DFT results

DFT (r2SCAN) gives neutral interstitial nitrogen (N_{i}) in Ni4YZn8 (No. 12) (26-atom cell, from the pure elements) a formation energy of 0.18 eV.
PET-OMat-S (machine-learned potential) predicts that neutral vanadium on the titanium site (4-fold site) in C2Ti2V (No. 12) (30-atom cell, from the pure elements) has a formation energy of 0.46 eV.
hybrid DFT (HSE06) predicts that a neutral Si-on-Zn antisite (next to 8 Sc and 6 Zn) in Sc4Zn3Si (R-3m) (32-atom cell, from the pure elements) (remark: doubtful: it includes the strain energy of another functional's geometry) has a formation energy of -0.52 eV.
PET-OMAD-S (machine-learned potential) predicts that neutral magnesium on the iridium site (Mg_{Ir}) in IrMgPtZn (No. 216) (32-atom cell, from the pure elements) has a formation energy of -0.34 eV.